Computed values

When the reaction Ti(N(CH3)2)2(NH2)Cl* + H* → Ti(N(CH3)2)2(NH2)* + HCl* on N/Ti-terminated TiN(100) is calculated with rev-vdW-DF2 (remark: the saddle is only one stage's, and another may be higher; freeing the products takes more than this barrier; DFT didn't follow the whole path; a reactant or product has no intact minimum), the Ti-Cl bond length in the transition state (breaking bond) is 2.44 angstrom, the Cl-H bond length in the transition state (forming bond) is 1.56 angstrom, the absolute value of the transition-state imaginary frequency, frozen slab is 479 cm^-1, the transition-state net Bader charge of the adsorbate is -0.57 e and the ZPE correction to Ea,fwd is -0.12 eV.